Simulation summary

1. methylated amorphous SiO2 (a model of SiOCH), with 2.8 Si-CH3 and 1.4 OH per nm², reaction C3H9Si* + H2 → C3H10Si + H* at a full inhibitor layer of hexamethyldisilazane (bound by SiMe3(NHSiMe3) + H* → SiC3H9* + SiC3H11N; 0.7 per nm²), 1.45 nm² cell, gas at 10 Pa: transition-state theory on ωB97M-V//r²SCAN+rVV10 (remark: r2SCAN+rVV10 missed its lab check on layers' densities and losses; one patch of a glass that a learned potential made; the slab may have a lower form) Arrhenius activation energy of the surface reaction starting from the adsorbed state at 250 °C 2.73 eV, log10 of the surface reaction rate constant relative to the adsorbed state, k in s⁻¹, T = 250 °C -15.8, log10(k$_{rev}$/s⁻¹) at 250 °C -4.3, E$_a$ for desorption of the gaseous product (Arrhenius, 250 °C) 0.39 eV, log10 k$_{des}$ (k$_{des}$ in s⁻¹) for the gaseous product at 250 °C 11.9, log10 of the reaction probability per surface collision at 250 °C -28.6